{"formula": "Au4SrNa", "sg": "No. 216", "xc": "linear response in PBEsol", "dimensionless e-ph coupling constant": 0.33}
{"formula": "Zr2CTe2", "sg": "No. 164", "xc": "r2SCAN+rVV10", "density [g cm⁻³]": 6.78, "decomposition energy ΔE_d (compound minus competing phases) [meV/atom]": 127, "cohesive energy (E_coh) [eV/atom]": 5.86, "N(E_F) [per eV per atom]": 0.67}
{"formula": "Pd3S8", "sg": "No. 148", "xc": "r2SCAN", "width of the spectral range with hyperbolic behavior [eV]": 0.00, "chroma": 22, "L*": 63, "CIE a*": 16, "b* component in CIE L*a*b* color space": 15, "smallest principal value of ħω_p [eV]": 3.58}
{"formula": "Pd2TiLi", "sg": "No. 225", "xc": "r2SCAN, for the best-conducting or the mean polarisation", "remark": "above a zero of ε1 at 1.54 eV that is too damped to count", "ħω_p of the lowest plasmon (most conductive polarisation or polarisation average) [eV]": 9.29}